First-principles data

[MACE-MPA-0 (machine-learned potential)] SrCuN in P4_2/mmc (remark: without LO-TO splitting): highest Γ-point phonon frequency = 568 1/cm
[GGA-PBEsol] ZrNiSi in C2/m (remark: without LO-TO splitting): highest Γ-point phonon frequency = 391 1/cm
[r²SCAN] InAl4N5 in R-3m, (0001) in-plane biaxial strain of +0.8% (remark: without LO-TO splitting): highest Γ-point phonon frequency = 804 1/cm
[HSE06] Ca2AuCu in Fm-3m (remark: without LO-TO splitting): highest Γ-point phonon frequency = 204 1/cm